formula, space group, case, functional, remark, result
Cu2In2S3Se, C2, (001)-plane biaxial strain: -1.5%, PBE+D3, -, energy relative to the unstrained structure 3.086 meV/atom; average in-plane stress (tensile positive) -1.400 GPa
AlGaIn2N4, I-4, "ε_biax = +3% in the (001) plane, all other strains zero", SevenNet-0+D3(BJ) (machine-learned potential), -, energy relative to the unstrained structure 25.07 meV/atom; average in-plane stress (tensile positive) 9.533 GPa
Co6MoW, P-6m2, -1% axial strain in the [11-20] direction, EAM (force field), -, energy relative to the unstrained structure -22.47 meV/atom; stress along the uniaxial loading direction (positive for tension) 9.343 GPa
Hf4Zr3Sn, Pmm2, -0.5% uniaxial strain along [010], MACE-MPA-0 (machine-learned potential), -, energy relative to the unstrained structure 0.231 meV/atom; stress along the uniaxial loading direction (positive for tension) -0.653 GPa
Si3CGe2, P3m1, -1.5% biaxial strain in the (10-10) plane, GGA-PBEsol, doubtful, energy relative to the unstrained structure 5.054 meV/atom
Hf2O8SiTi, I-4m2, +2.4% axial strain in the [110] direction, AM05, -, energy relative to the unstrained structure 2.878 meV/atom; stress along the uniaxial loading direction (positive for tension) 3.674 GPa
cubic perovskite KMnF3, Pm-3m, "+2% biaxial strain in the (001) plane, other dimensions held", PET-OMat-S (machine-learned potential), -, energy relative to the unstrained structure 5.265 meV/atom; average in-plane stress (tensile positive) 2.587 GPa
silicon(IV) oxide, Pna21, "[001] axis strained by -2.25%, remaining dimensions unchanged", GGA-PBE, -, energy relative to the unstrained structure 1.753 meV/atom; stress along the uniaxial loading direction (positive for tension) -1.535 GPa